DFT results

* orthorhombic WRu$_6$Ga$_5$ (Cmmm), (010) surface: RPBE DFT-RPBE adsorption energy E$_{ads}$ of H -0.23 eV, DFT-RPBE adsorption energy E$_{ads}$ of S -1.26 eV, RPBE adsorption energy difference E$_{ads}$(H) − E$_{ads}$(S) 1.03 eV
* HoPd5Si (P4/mmm, #123): r²SCAN (remark: 4f moments left out) total magnetic moment per atom 0.00 μ_B/atom
* ruarsite (RuAsS): r2SCAN+rVV10 ΔE$_f$ -0.63 eV atom⁻¹
* triclinic NaAg$_{15}$Al$_{16}$Te$_8$Se$_{24}$ (P1): HSEsol theoretical energy band gap 2.17 eV
* Ag2Ga2Te3S (C2): r2SCAN+rVV10 atomic volume 27.6 Å³ per atom
* Sr3HgGa8(SeO3)16 (P1): the Bethe-Salpeter equation (on r2SCAN's bands) BSE binding energy of the lowest singlet exciton 1.071 eV, total oscillator strength density of the lowest-lying bright exciton 0.11 per nm³, polarization-maximized oscillator strength of the lowest bright excitonic transition 0.3 per nm³, exciton singlet–triplet splitting 568.5 meV
* triclinic Sr$_8$Pt$_8$Te$_9$O$_{47}$ (P1), non-spin-polarized: r2SCANh theoretical density 6.67 g cm⁻³
* orthorhombic ordered Hg$_{0.75}$Cd$_{0.25}$Se (Pmn2$_1$): r2SCAN+rVV10 modulus of rigidity (G) 12 GPa, Young's modulus E 35 GPa